First-principles data

tetragonal Pt5NiSnSi2 (#119) / PET-OMat-S (machine-learned potential) (remark: without LO-TO splitting) / top zone-centre optical mode: 382 cm⁻¹
C8H20AsLiO4 (C2/c), at 9 GPa / rVV10 (remark: without LO-TO splitting) / top zone-centre optical mode: 3124 cm⁻¹